CuSnI3 (R-3) by HSE06+D3 => formation energy per atom -0.38 eV/atom
Sr4Bi6O19 (I23) by r²SCAN+rVV10 => formation energy per atom -1.65 eV/atom
Cu3GaAl8O15 (P1) by DFT (r2SCAN) => formation energy per atom -2.71 eV/atom
SrGa2B2O7 (Cmcm) by DFT (r2SCAN) => formation energy per atom -2.57 eV/atom
AgZn2GaS4 (I-42m) by hybrid DFT (HSE06) => formation energy per atom -0.80 eV/atom
titanium digermanide (Cmcm) by DFT (r2SCAN) => formation energy per atom -0.41 eV/atom
HgAl2F6 (Fd-3m) by r²SCAN+rVV10 => formation energy per atom -3.39 eV/atom
Cu15Zr16N16S16 (R3m) by DFT (r2SCAN) => formation energy per atom -1.30 eV/atom
PbSc7In7GeF48 (P1) by r²SCAN0 => formation energy per atom -3.51 eV/atom
YTiNi2 (Amm2), spin-unpolarized by DFT (r2SCAN) => formation energy per atom -0.25 eV/atom
Ti2W3N5 (C2/m) by DFT (r2SCAN) => formation energy per atom -0.95 eV/atom
LiSrAs (P63/mmc) by DFT (r2SCAN) => formation energy per atom -1.21 eV/atom
K3SbO3 (P213) by r²SCAN+rVV10 => formation energy per atom -1.71 eV/atom
TiTa3S6 (P6322) by r²SCAN+rVV10 => formation energy per atom -1.43 eV/atom
Gd8Cr7O24 (P-1) by DFT (r2SCAN) => formation energy per atom -3.08 eV/atom
WPt (R-3m) by DFT (r2SCAN) => formation energy per atom -0.02 eV/atom
W7PoO24 (P1) by hybrid DFT (HSE06) => formation energy per atom -1.87 eV/atom
B15AsN16 (C2/m) by HSE06+D3 => formation energy per atom -1.21 eV/atom
Ag16BiGa7B8O32 (I-4) by r²SCANh => formation energy per atom -1.44 eV/atom
AgScSnSe4 (Imma) by DFT (r2SCAN) => formation energy per atom -0.91 eV/atom
Sr3MoO6 (P21/c) by DFT (r2SCAN) => formation energy per atom -2.86 eV/atom
Lu3GeV7WO24 (P1) by hybrid DFT (HSE06) => formation energy per atom -2.68 eV/atom
Rb2LiAlAs2 (Ibam) by HSE06+D3 => formation energy per atom -0.78 eV/atom
Y11W12SbO48 (Cm) by r²SCAN+U => formation energy per atom -2.81 eV/atom